DFT results

1. B2 RuTi (Pm-3m), (110) surface, 13.1 Å film: DFT (PBEsol) workfunction 4.52 eV
2. Ta3Ga2 (P4/mbm), (100) surface, 10.3 Å film: PET-OMAD-S (machine-learned potential) γ_surf 2.78 J m-2
3. rock-salt SnSe (Fm-3m), (110) surface, 14.7 Å film: r2SCAN meta-GGA workfunction 4.20 eV; vs experiment: SnSe (Pnma): work function 3.9 eV
4. Ni-Al compound NiAl2 (Immm), (001) slab, film thickness 16.0 Å: r2SCAN meta-GGA (remark: doubtful: it includes the strain energy of another functional's geometry) γ_surf 1.84 J m-2
5. MgZnO2 (Pmc21), (010) surface, 5.7 Å film: DFT-LDA electron affinity 4.52 eV
6. ordered CdS0.5Se0.5 (11-20) (R3m), film thickness 4.3 Å: DFT (PBE) VBM depth below vacuum 5.87 eV
7. corundum-type Ti2O3, Sn_Ti, x_Sn = 25%: r2SCAN meta-GGA (remark: doubtful) density of states within about 0.4 eV of the Fermi energy 0.666 states/eV per atom
8. Ni-In compound Ni2In3 (P-3m1), neutral Vac_In (11-fold site), in the nickel-rich limit, using a cell of 30 atoms: MACE-MPA-0 (machine-learned potential) formation enthalpy 0.90 eV
9. Pd-Ag compound PdAg3 (P-6m2), (11-20) slab, film thickness 7.1 Å: DFT (PBEsol) nearest-neighbor distance averaged over all atoms 2.727 Å, extent of the slab's atomic coordinates along the surface normal 5.598 Å, closest atom–atom distance 2.607 Å
10. rock-salt RbF (001) (Fm-3m), film thickness 23.0 Å: DFT (PBE) electron affinity 0.80 eV
11. GaAlNAs (Pm), S_As (next to 3 Al and 1 Ga), x_S = 12.5%: DFT (PBEsol) unit-cell parameter a 5.761 Å, length of lattice vector b 3.571 Å, c-axis length 6.186 Å, average of the 4 shortest interatomic distances from the doping site 2.418 Å, relative change in mean atomic volume -0.280 %
12. TaMoS2Se2 (P-6m2), neutral Vac_Se, calculated in a cell of 24 atoms: PBE+D3(BJ) (remark: doubtful) density of states within about 0.4 eV of the Fermi energy 0.333 states/eV per atom